Computed values

We ran LAK on r²SCAN geometries on Mo-doped β-Ga2O3 (C2/m, 1.67% of Ga sites substituted, 6.3×10²⁰ cm⁻³) (ordered array of neutral impurities, 6 nearest-neighbor O, pure host's r2SCAN lattice, spin-orbit coupling neglected) (remark: not checked against measurements) and found that its calculated mean energy of the lowest majority-spin Mo d level in the gap (above the valence band edge) is 2.19 eV, its calculated bottom of the lowest majority-spin Mo d level in the gap (above the valence band edge) is 2.19 eV, its calculated top of the lowest majority-spin Mo d level in the gap (above the valence band edge) is 2.19 eV, its filling of the lowest majority-spin Mo d level in the gap is 100 % and its share on Mo of the lowest majority-spin Mo d level in the gap is 82 %.